DFT (LDA) predicts that ordered Hf0.5Ti0.5Si (P2_1/m) has a density of states within about 0.2 eV of the Fermi energy of 0.278 states/eV per atom.
DFT-PBE predicts that HfTa3C4 (Pm-3m) has a ρ_calc of 13.89 g cm⁻³, a nearest-neighbor distance averaged over all atoms of 2.257 Å, a lattice parameter along the a axis of 4.514 Å and a mean distance between the hafnium site and the 6 closest atoms of 2.257 Å.
PBE+D3 predicts that BiSb (P63mc) has a total-energy difference E − E_R3m of 179.8 meV/atom.
rev-vdW-DF2 gives Ge8SSe3Te4 (Pm) (+0.8% strain applied along the [010] axis) a maximum first-shell S–neighbour separation r_max of 2.568 Å and a mean strain normal to the load axis of -0.286 %.